Crystal & Case & Method & Remark & Site-averaged titanium effective coordination number & Average bond length around titanium [angstrom] & Average net Bader charge per Ti atom [e] & Mean bond-vector change far from the dopant atoms [angstrom] \\
\hline
unsupported (100) nanosheet comprising 6 cationic layers of orthorhombic Pca21-Hf$_{0.5}$Zr$_{0.5}$O$_2$ & polar axis c, Hf and Zr in alternate planes, 1×2 cell, bare, doped with 1 Ti for Hf per 51 Å² cell, dopants in the outermost cation layer at the face with the lower vacuum level before doping & r²SCAN+rVV10 & not checked against measurements & 4.3 & 1.872 & 2.24 & 0.01 \\
vacuum-separated ZrO$_2$ (101) slab containing 6 cation planes and constructed from the tetragonal structure (space group P42/nmc) & indexed on a 3.6 × 3.6 × 5.2 Å cell, bare, doped with 1 Ti for Zr per 45 Å² cell, dopants in the second cation layer & r²SCAN+rVV10 & not checked against measurements & 4.5 & 1.913 & 2.32 & 0.01 \\
vacuum-separated HfO$_2$ (101) slab containing 6 cation planes and constructed from the tetragonal structure (space group P42/nmc) & indexed on a 3.6 × 3.6 × 5.2 Å cell, bare, doped with 1 Ti for Hf per 45 Å² cell, dopants in the second cation layer & r²SCAN+rVV10 & not checked against measurements; the doped film is only metastable & 4.8 & 1.931 & 2.33 & 0.01 \\